DFT results

compound & symmetry & method & result \\
\hline
Zn1 Zr4 & I4/m, #87 & DFT (r2SCAN) & mean Bader basin volume (Zr) 20.9 Å³; mean Bader basin volume (Zn) 22.8 Å³ \\
Ba1 Cd1 Cl6 Mg1 & P-31c, #163 & r²SCAN+rVV10 & mean Bader basin volume (Ba) 28.1 Å³; mean Bader basin volume (Mg) 5.5 Å³; mean Bader basin volume (Cd) 15.7 Å³; mean Bader basin volume (Cl) 33.1 Å³ \\